Calculated properties

Calculations on Cu<sub>8</sub>In<sub>4</sub>Al<sub>4</sub>Te<sub>15</sub>I (space group #1) with HSEsol yield a formation energy per atom of -0.40 eV atom⁻¹.
With r2SCAN, we obtain for the (112) ScCu<sub>2</sub> surface (space group #139) an electron work function of 3.05 eV.
Calculations on ScRh<sub>2</sub>F<sub>9</sub> (space group #150) with r2SCAN yield a modulus of rigidity (G) of 32 GPa and a Young's modulus of elasticity of 79 GPa.
With r2SCAN, we obtain for the (01-11) anti-CdI2-type W<sub>2</sub>C surface a surface energy γ of 1.81 J/m^2.
Calculations on Ti<sub>4</sub>CuAg (space group #123) with r2SCAN yield a bulk modulus K of 127 GPa.
Calculations on Na5TbMo4O16 (space group I41/a) with HSE06 (remark: 4f levels left out) yield a calculated smallest valence-to-conduction band separation at the same k-point of 5.39 eV.
With r2SCAN+rVV10, we obtain for Cu<sub>3</sub>VTe<sub>2</sub>Se<sub>2</sub> (space group #35) a volume per atom of 23.1 A^3/atom.
Calculations on CsTaWO<sub>6</sub> (space group #74) with r2SCAN+rVV10 yield a formation energy per atom of -2.77 eV atom⁻¹.